1. Pd<sub>2</sub>NiSn<sub>4</sub> [No. 12]: MACE-MPA-0 (machine-learned potential) minimum optical phonon frequency ω<sub>min</sub> at the Γ point (imaginary modes negative) 47.85 cm^-1
2. MgCdZn<sub>2</sub>Se<sub>2</sub>S<sub>2</sub> [No. 8]: GGA-PBEsol minimum optical phonon frequency ω<sub>min</sub> at the Γ point (imaginary modes negative) 39.55 cm^-1, one-third of the trace of the high-frequency dielectric tensor 6.169, orientationally averaged refractive index in the long-wavelength limit 2.484
3. YCuNiGe<sub>2</sub> [No. 119]: MACE-MPA-0 (machine-learned potential) minimum optical phonon frequency ω<sub>min</sub> at the Γ point (imaginary modes negative) 51.94 cm^-1
4. C<sub>8</sub>H<sub>10</sub> [No. 61], -4.5% biaxial strain in the (100) plane, other dimensions held: PET-OMat-S+D3(BJ) (machine-learned potential) minimum optical phonon frequency ω<sub>min</sub> at the Γ point (imaginary modes negative) -25.93 cm^-1
5. Al6N3As2Bi [Cm]: PET-MAD-S 1.6 (machine-learned potential) minimum optical phonon frequency ω<sub>min</sub> at the Γ point (imaginary modes negative) 61.68 cm^-1
6. Mg<sub>2</sub>TiAl [No. 123]: SG4 minimum optical phonon frequency ω<sub>min</sub> at the Γ point (imaginary modes negative) 222.9 cm^-1
7. W3Si5C8 [P3m1]: PET-OMat-S (machine-learned potential) minimum optical phonon frequency ω<sub>min</sub> at the Γ point (imaginary modes negative) 43.32 cm^-1
8. AgSnSb [P3m1]: GGA-PBEsol minimum optical phonon frequency ω<sub>min</sub> at the Γ point (imaginary modes negative) 89.69 cm^-1
9. SnSb<sub>2</sub>Se<sub>2</sub>Te<sub>2</sub> [No. 44]: PET-MAD-S 1.6 (machine-learned potential) minimum optical phonon frequency ω<sub>min</sub> at the Γ point (imaginary modes negative) -108.4 cm^-1
10. PuCoC<sub>2</sub> [No. 38], +1.5% biaxial strain in the (001) plane: CHGNet 0.3.0 (machine-learned potential) minimum optical phonon frequency ω<sub>min</sub> at the Γ point (imaginary modes negative) 115.7 cm^-1
11. CoAg2CuSn4 [P3m1]: PET-OMat-S (machine-learned potential) minimum optical phonon frequency ω<sub>min</sub> at the Γ point (imaginary modes negative) 50.26 cm^-1
12. tetragonal SFMO (Sr₂FeMoO₆) [P4/mmm, No. 123]: PET-OMat-S (machine-learned potential) minimum optical phonon frequency ω<sub>min</sub> at the Γ point (imaginary modes negative) -538.9 cm^-1
13. Ga<sub>2</sub>AlAs<sub>3</sub> [No. 22]: PET-OMat-S (machine-learned potential) minimum optical phonon frequency ω<sub>min</sub> at the Γ point (imaginary modes negative) -36.85 cm^-1
14. tetragonal YLuAl₂O₆ [P4/mmm]: SevenNet-l3i5 (machine-learned potential) minimum optical phonon frequency ω<sub>min</sub> at the Γ point (imaginary modes negative) -266.1 cm^-1
15. Mg<sub>3</sub>Hg<sub>2</sub>Zn<sub>3</sub>S<sub>8</sub> [No. 156]: PET-OMat-S (machine-learned potential) minimum optical phonon frequency ω<sub>min</sub> at the Γ point (imaginary modes negative) 19.07 cm^-1
16. Mg<sub>2</sub>SnSiN<sub>4</sub> [No. 82], -4.5% biaxial strain in the (001) plane: r²SCAN minimum optical phonon frequency ω<sub>min</sub> at the Γ point (imaginary modes negative) 219.6 cm^-1, one-third of the trace of the high-frequency dielectric tensor 4.784, orientationally averaged refractive index in the long-wavelength limit 2.187, refractive index difference n<sub>e</sub> − n<sub>o</sub> 0.092